Computed values

Formula  Symmetry  System  Theory  Remark  Result
ordered Sc0.5In0.25Al0.25N  Cm  at 2.5 GPa  GGA-PBE  -  longest N bond length in the first coordination shell 2.352 Å; ΔV/V0 -1.255 %
HfTiN  Cmmm  -1.5% uniaxial strain along [100]  r2SCAN meta-GGA  -  longest N bond length in the first coordination shell 2.225 Å; avg. transverse strain εT 0.285 %
TaNbCN  Pmm2  +1% uniaxial strain along [010]  GGA-PBE  -  longest N bond length in the first coordination shell 2.277 Å; avg. transverse strain εT -0.152 %
SnGe3Si2N8  Pm  +1.5% uniaxial strain along [100], other dimensions held  GGA-PBE  doubtful: the result may have an error that comes from the set-up or the analysis  longest N bond length in the first coordination shell 2.020 Å
YGaAlN3  Cm  +1.5% uniaxial strain along [001]  GGA-PBE  -  longest N bond length in the first coordination shell 2.005 Å; avg. transverse strain εT -0.413 %
BN  Fmm2  -1.2% biaxial strain in the (010) plane  rev-vdW-DF2  -  longest N bond length in the first coordination shell 1.432 Å; strain perpendicular to the (010) plane -0.113 %
YIn2N3  Immm  -  GGA-PBE  -  longest N bond length in the first coordination shell 2.424 Å
InAl2N3  Cc  +1.5% biaxial strain in the (010) plane  GGA-PBEsol  -  longest N bond length in the first coordination shell 2.181 Å; strain perpendicular to the (010) plane -1.034 %
TaVN2  Amm2  -  r2SCAN meta-GGA  -  longest N bond length in the first coordination shell 2.205 Å
ordered Sn0.5GeSi1.5N4  Pm  -2.4% biaxial strain in the (001) plane  GGA-PBEsol  -  longest N bond length in the first coordination shell 2.020 Å; strain perpendicular to the (001) plane 1.591 %
Nb8C5N  Cmmm  -0.5% biaxial strain in the (010) plane  DFT-LDA  -  longest N bond length in the first coordination shell 2.170 Å; strain perpendicular to the (010) plane 0.295 %
Mg7SiN6  Ibam  -1.6% biaxial strain in the (001) plane  GGA-PBE  -  longest N bond length in the first coordination shell 2.219 Å; strain perpendicular to the (001) plane 1.642 %
Ta2NS  Amm2  +1.2% uniaxial strain along [010]  GGA-PBEsol  -  longest N bond length in the first coordination shell 2.290 Å; avg. transverse strain εT -0.310 %
ordered Hf0.2Ti0.8N  Immm  at 16 GPa  GGA-PBE  doubtful  longest N bond length in the first coordination shell 2.170 Å
GeSi2N4  P21/m  +0.5% biaxial strain in the (100) plane  GGA-PBE  -  longest N bond length in the first coordination shell 1.866 Å; strain perpendicular to the (100) plane -0.366 %
ordered Ge1.5Si1.5N4  Pm  -1% biaxial strain in the (010) plane  GGA-PBEsol  -  longest N bond length in the first coordination shell 1.854 Å; strain perpendicular to the (010) plane 0.481 %
ordered Hf0.2Zr0.6Ti0.2N  Cm  -2.4% uniaxial strain along [001]  GGA-PBEsol  -  longest N bond length in the first coordination shell 2.318 Å; avg. transverse strain εT 0.736 %
TiNbMo2N4  Cm  at 3 GPa  GGA-PBEsol  -  longest N bond length in the first coordination shell 2.266 Å; ΔV/V0 -0.930 %
AlB3N4  Pmm2  -  rev-vdW-DF2  -  longest N bond length in the first coordination shell 1.585 Å
ordered Sc0.6Al0.4N  C2/m  +1.5% biaxial strain in the (100) plane  r2SCAN meta-GGA  -  longest N bond length in the first coordination shell 2.316 Å; strain perpendicular to the (100) plane -0.662 %
ordered Hf0.25Zr0.5Ti0.25N  Pmm2  +1% biaxial strain in the (001) plane  r2SCAN meta-GGA  -  longest N bond length in the first coordination shell 2.301 Å; strain perpendicular to the (001) plane -0.530 %
ordered Sc0.8In0.2N  Immm  -  r2SCAN meta-GGA  -  longest N bond length in the first coordination shell 2.328 Å
NbCrN2  Pmm2  -  GGA-PBEsol  -  longest N bond length in the first coordination shell 2.155 Å
Nb7MoN8  Pmm2  -  GGA-PBE  -  longest N bond length in the first coordination shell 2.233 Å
NaAgLi2H8N4  C2  +1.2% uniaxial strain along [001]  GGA-PBEsol  -  longest N bond length in the first coordination shell 1.038 Å; avg. transverse strain εT -0.304 %
ordered Ga0.5Al0.5N  Cm  -1.2% biaxial strain in the (100) plane  GGA-PBE  -  longest N bond length in the first coordination shell 1.968 Å; strain perpendicular to the (100) plane 0.580 %
β-NaFeO2-type zinc germanium nitride  -  +2.4% biaxial strain in the (010) plane  GGA-PBE  -  longest N bond length in the first coordination shell 2.110 Å; strain perpendicular to the (010) plane -1.409 %
ordered Zr1.5Ti0.5NbN3  Pm  +2% uniaxial strain along [100]  GGA-PBE  -  longest N bond length in the first coordination shell 2.412 Å; avg. transverse strain εT -0.520 %
ordered Ga1.5Al0.5BN3  Cm  at 2.5 GPa  r²SCAN+D3(BJ)  doubtful: the result may have an error that comes from the set-up or the analysis  longest N bond length in the first coordination shell 1.870 Å
Ga5Al3N8  Cm  +1.2% biaxial strain in the (001) plane  GGA-PBE  -  longest N bond length in the first coordination shell 1.993 Å; strain perpendicular to the (001) plane -0.558 %
ordered MgGe0.5Si0.5N2  Pc  +0.8% uniaxial strain along [100]  GGA-PBEsol  -  longest N bond length in the first coordination shell 2.115 Å; avg. transverse strain εT -0.171 %
Ti2Nb3CN4  Immm  -1.2% biaxial strain in the (010) plane  GGA-PBEsol  -  longest N bond length in the first coordination shell 2.175 Å; strain perpendicular to the (010) plane 0.413 %